compound  case  theory  remark  result
H2O2-induced oxidation in water of the Cd–Se linkage in a Cd(OH)(H2O)2–SeH cluster representing CdSe  3 further explicit waters, etchant at 1 mol/L, multistep oxidation  PBE0-D3(BJ)/SMD//B3LYP-D4  this method missed its lab check; the metal has fewer neighbors than in many solids, so may react far more easily than its film; the metal may hold too few waters; ωB97M-V's barriers on metals are below measured ones  free energy of activation ΔG_act (25 °C, max. rise from reactants or any prior minimum) 102.9 kJ/mol; lg(k/s⁻¹) per bond from Eyring theory at 25 °C and c(etchant) = 1 mol/L -5.2
H3PO4-assisted Si-N hydrolysis step in aqueous etching of SiCN (modeled by the Si(OH)3-N(CH3)SiH3 cluster)  3 further explicit waters, etchant at 1 mol/L, associative path  PBE0-D3(BJ)/SMD//B3LYP-D4  this method missed its lab check; another of the molecules may react from a side branch more easily; ωB97M-V's Si-N barriers are far below those from measured etch rates  free energy of activation ΔG_act (25 °C, max. rise from reactants or any prior minimum) 33.9 kJ/mol; lg(k/s⁻¹) per bond from Eyring theory at 25 °C and c(etchant) = 1 mol/L 6.8
the aqueous cleavage of the Ge-O bond of Ge(OH)F2-OSiH3 (a cluster model of SiGe's oxide) by OH⁻  3 further explicit waters, etchant at 1 mol/L, associative path  PBE0-D3(BJ)/SMD//B3LYP-D4  this method missed its lab check  free energy of activation ΔG_act (25 °C, max. rise from reactants or any prior minimum) 54.2 kJ/mol; lg(k/s⁻¹) per bond from Eyring theory at 25 °C and c(etchant) = 1 mol/L 3.3
Ti-N bond cleavage of Ti(OH)3-NH2 by aqueous HO2⁻ with retention of its O-O bond, as a cluster model of the oxidised surface of a nitride of Ti  3 further explicit waters, etchant at 1 mol/L, a path on which the metal first binds the new group  r2SCAN-D4/SMD//B3LYP-D4  this method missed its lab check; the metal has fewer neighbors than in many solids, so may react far more easily than its film; the metal may hold too few waters; ωB97M-V's barriers on metals are below measured ones  free energy of activation ΔG_act (25 °C, max. rise from reactants or any prior minimum) 16.6 kJ/mol; lg(k/s⁻¹) per bond from Eyring theory at 25 °C and c(etchant) = 1 mol/L 9.9
Si–H bond-breaking reaction of the model silicon cluster SiH(SiH3)F-H with water in the aqueous phase  3 further explicit waters, in pure water, associative path  ωB97M-V/C-PCM//B3LYP-D4  this method missed its lab check  free energy of activation ΔG_act (25 °C, max. rise from reactants or any prior minimum) 78.7 kJ/mol; log10 of the reaction rate per bond in 1/s from the Eyring equation for pure water at 25 °C -1.0
the aqueous oxidation of the Ge-Si bond of Ge(OH)-Si at a corner of a ten-atom cage cut from silicon and capped with H, as on a (111) face, with Si elsewhere (a cluster model of SiGe) by H2O2  3 further explicit waters, etchant at 1 mol/L, an alternative to the lowest path found, multistep oxidation  ωB97M-V/SMD//B3LYP-D4  this method missed its lab check; ωB97M-V's barriers for Ge and SiGe are far above those from measured etch rates  free energy of activation ΔG_act (25 °C, max. rise from reactants or any prior minimum) 92.1 kJ/mol
Si-O bond-breaking step in wet etching of SiO2 (modeled by the SiF3-OSiH3 cluster) by liquid water  2 further explicit waters, in pure water, associative path  ωB97M-V/C-PCM//B3LYP-D4  this method missed its lab check  free energy of activation ΔG_act (25 °C, max. rise from reactants or any prior minimum) 35.2 kJ/mol; log10 of the reaction rate per bond in 1/s from the Eyring equation for pure water at 25 °C 6.6
the aqueous cleavage of the Mo-O bond of MoO2(OH)-OMoO2OH (a cluster model of MoO3) by OH⁻  1 further explicit water, etchant at 1 mol/L, hydrolysis  PBE0-D3(BJ)/SMD//B3LYP-D4  this method missed its lab check; the metal has fewer neighbors than in many solids, so may react far more easily than its film; the metal may hold too few waters; with so few waters the barrier may be far off; ωB97M-V's barriers on metals are below measured ones; forms with a further bridge, which can be much lower, were left out  free energy of activation ΔG_act (25 °C, max. rise from reactants or any prior minimum) 21.7 kJ/mol; lg(k/s⁻¹) per bond from Eyring theory at 25 °C and c(etchant) = 1 mol/L 9.0